DFT results

* Br6CdCsLa (P-31c): r2SCAN+rVV10 Cs 5p electron count per atom (filled states) 6.0, occupied Cs 5p band center relative to the valence band maximum -6.19 eV, La 5d electron count per atom (filled states) 1.6, La 4f electron count per atom (filled states) 0.2, occupied La 4f band center relative to the valence band maximum -0.52 eV, Cd 4d electron count per atom (filled states) 10
* F6FrNb (P42/mcm): r²SCAN formation energy -3.39 eV atom⁻¹
* IrMg5 (C2/m): r²SCAN Bader partial charge averaged over Mg sites 1.00 e, Bader partial charge averaged over Ir sites -4.87 e
* AuBi2As (R3m): r2SCAN+rVV10 Bader partial charge averaged over Au sites -0.61 e, Bader partial charge averaged over Bi sites 0.58 e, Bader partial charge averaged over As sites -0.54 e
* CrMnS4V (Cm): r²SCAN average atomic basin volume of manganese from Bader analysis 10.0 Å^3, average atomic basin volume of chromium from Bader analysis 9.6 Å^3, average atomic basin volume of vanadium from Bader analysis 10.2 Å^3, average atomic basin volume of sulfur from Bader analysis 22.2 Å^3
* KHgCrF6 (P-31c): r2SCAN+U magnetization M 0.00 μB/atom
* NaTlNpS3 (P21/m): r2SCAN+rVV10 shifted to the HSE06 gap refractive index n (λ → ∞) 2.53, ε_inf 6.41, refractive index at 589 nm 2.89, double refraction at long wavelengths 0.099, refractive-index anisotropy at 589 nm 0.232, threshold energy for direct absorption of 1 per micrometer 2.07 eV
* Np3S8Tl3Zr (R-3m): r2SCAN+rVV10 Zr 4d electron count per atom (filled states) 2.5, S 3p electron count per atom (filled states) 4.6, occupied S 3p band center relative to the valence band maximum -3.59 eV
* O6Sc2W (P321): r²SCAN electron effective mass for density of states calculations 2.1 m₀, effective density of states in the conduction band at 300 K 7.6e+19 per cm³, ΔE to next CB 0.24 eV, hole effective mass mp* 5.8 m₀, mh* (DOS) 12 m₀, effective density of states for holes at T = 300 K 1e+21 per cm³
* Cu2SSe3 (Pm): r²SCAN Bader partial charge averaged over Cu sites 0.57 e, Bader partial charge averaged over Se sites -0.21 e, Bader partial charge averaged over S sites -0.50 e
* Zr2Co21B6 (Fm-3m): r²SCAN density ρ 8.42 g/cm³
* Rb2Ce2USe6 (C2/m): r2SCAN+rVV10 effective hole mass parallel to a 32 m₀
* H7Mg2NaRb2 (I4/mmm): r²SCAN shortest Mg–H distance 1.88 angstrom, shortest Na–H distance 2.73 angstrom, shortest Rb–H distance 2.84 angstrom
* RbHTeOF4 (C2/c): r²SCAN slope of Eg versus pressure -10.3 meV/GPa, computed volume deformation potential of the band gap aV 0.19 eV, computed volume deformation potential of the minimum direct band gap 0.57 eV, inverse volume compressibility 18.6 GPa
* GeRuSm (Pnma): r²SCAN DOS at EF 0.66 per eV per atom
* Ag2SSnTe3Zn (Cm): HSE06+SOC largest principal hole effective mass 2.5 m₀, mh* (DOS) 0.39 m₀, effective density of states for holes at T = 300 K 6e+18 per cm³